Simulation summary

YNi2B2C (I4/mmm) by PW91 → DOS near EF (about ±0.2 eV) 0.494 states/eV per atom
monoclinic CoNiAu2Sn4 intermetallic (No. 10), +1% isotropic strain within the (100) plane by GGA-PBEsol → DOS near EF (about ±0.2 eV) 0.489 states/eV per atom, strain energy per atom 2.238 meV atom⁻¹, average in-plane normal stress (+ tensile, − compressive) 1.908 GPa